- Mn–Sn pair (neutral atoms, isolated), most stable electronic state found within the spin-unrestricted approach: scalar-relativistic MP2 (remark: less sure, as one determinant describes the pair poorly; unlike r2SCAN's) number of unpaired electrons (nα − nβ) at r = 0.9 Å 3